Simulation summary

Formula	Symmetry	Case	Theory	Remark	Result
the gas-phase dissociative electron attachment e⁻ + GeH3Cl → GeH3⁻ + Cl	-	-	B2GP-PLYP-D3(BJ)//ωB97X-D3(BJ)	not checked against measurements	thermochemical threshold Eth(0 K) 2.55 eV
the transition state of the gas-phase ligand exchange Rh(acac)(cod) + Al(CH3)3 → Rh(CH3)(cod) + Al(acac)(CH3)2	-	singlet path, step 2 of 2; acac: acetylacetonate, cod: 1,5-cyclooctadiene	ωB97X-D3(BJ)	-	imaginary frequency magnitude 72 cm^-1; length of the additional Rh-Al bond between the two reactants 2.61 Å; order of the additional rhodium-aluminum bond between the two reacting species from Mayer analysis 0.24; sum of Hirshfeld atomic charges Σq over the fragment from reactant 1 0.23 e
a 5-atom Ta cluster on bare monoclinic HfO2(-111)	-	unreacted with the surface	r²SCAN+rVV10	this method missed its lab check	energy of the heaped or upright form less the flat-lying form -1.08 eV
gas-phase electron–CF3CH2I collision process yielding the CH2ICF2⁺ fragment ion, a neutral F atom and 2 free electrons	-	parent molecule: 1,1,1-trifluoro-2-iodoethane	PBE0-D3(BJ)//ωB97X-D3(BJ)	-	thermochemical threshold Eth(0 K) 12.77 eV
Pca2₁ HfO2 with Zr on 25% of cation sites, the dopants filling neighbouring cation planes one after another along a	-	stress: 0, cell: Hf24Zr8O64, polarization switching: homogeneous, path: via tetragonal	r²SCAN+rVV10	-	average volume per cation in the transition-state structure 33.34 Å^3; computed electronic band gap (at the transition state) 4.95 eV
amorphous Ga-Zn oxide (Ga:Zn = 1:5)	-	O atom (bonded to 1 Ga and 2 Zn; 3.84 Å from the defect) at interstitial H (charge -1; as a hydroxyl; nearest metals Zn at 2.5 Å, Zn at 2.5 Å, Zn at 2.6 Å, Zn at 2.6 Å and Zn at 3.1 Å)	DFT-r2SCAN	not checked against measurements; a learned potential made the glass; metals trap two of the electrons, and in HSE06 such forms are almost never as stable as charge +1; includes a lasting rearrangement of the glass; without the cell's charged background, about 0.2 eV higher per unit of positive charge; with the core hole its sign may differ	O 1s binding energy shift without final-state effects, relative to the O average in the defect-free film 0.10 eV; change in the atom's initial-state O 1s binding energy on introducing the defect 0.10 eV
gaseous GaMe2(CH2Ph)	-	name: (benzyl)dimethylgallium	ωB97M-V//ωB97X-D3(BJ)	-	carbon 2p content of the orbital vacated by vertical electron removal 88 %; gallium 4p content of the orbital vacated by vertical electron removal 4 %; r_rms (ionized orbital, vertical ionization) 2.3 Å
F/α-cristobalite SiO2(101) at a coverage of 4.9 nm⁻²	-	etch step (*O)3SiF + COF2(g) → (*O)2SiF2 + *OCOF (COF2 breaking the Si-O back bond), A_cell = 1.63 nm²	transition-state theory on HSE06-D3(BJ)//r²SCAN+rVV10	r2SCAN+rVV10 missed its lab check on barriers	log10 of the forward rate per vacant site (s⁻¹) from the gas at a reactant partial pressure of 1 Torr and 25 °C -32.0; log10 of the forward rate per vacant site (s⁻¹) from the gas at a reactant partial pressure of 1 Torr and 250 °C -18.0; log10 of the forward rate per vacant site (s⁻¹) from the gas at a reactant partial pressure of 1 Torr and 600 °C -10.3; log base 10 of the per-second reaction rate constant of the adsorbed species at 25 °C -25.1; log base 10 of the per-second reaction rate constant of the adsorbed species at 250 °C -9.8
clean Ge(001)-2x1	-	reaction GaCl3(g) → GaCl2* + Cl* (dissociative adsorption; the two halves go to opposite ends of two neighbouring dimers) at whichever two nearby dimer atoms give the lowest path (bare Ge and bare Ge), in-plane supercell area 2.56 nm²	r²SCAN+rVV10	this method missed its lab check on barriers; a higher saddle may lie on the way; a lower path may exist	barrier height referenced to the adsorbed state 0.54 eV; relative energy of the transition state (zero = separated reactants) -1.72 eV
dissociative ionization of gaseous TaF4Cl into TaF4 + Cl⁺ + 2 e⁻ by electron impact	-	-	ωB97M-V//ωB97X-D3(BJ)	not checked against measurements	thermochemical threshold Eth(0 K) 17.23 eV
AlMe3 adsorbed on bare α-MoO3(010)	-	coverage 0.77 per nm², reacted: its Al on 2 O, rearranged, and in the adsorbate 1 Al-C bond opened and 1 C-C bond formed	rev-vdW-DF2//r²SCAN+rVV10	not checked against measurements; electrons probably enter the slab's conduction band, so it's sensitive to the cell and method; counts from the monomer, though the vapour can be largely dimers; other products may be lower	ΔE_ads, reactive, from the gas phase (exothermic < 0) -3.29 eV
VN	P-6m2	interstitial Cu	DFT-r2SCAN	not checked against measurements	solution energy of Cu relative to bulk Cu 8.69 eV